Calculated properties

When Fe on Hf's site in monoclinic HfO2 in P21/c (net spin 5 μB at charge -1 and 4 μB at charge -2) is calculated with r2SCAN (remark: such values missed their lab check), the emission width at 0 K (electron capture at charge -1) is 0.51 eV.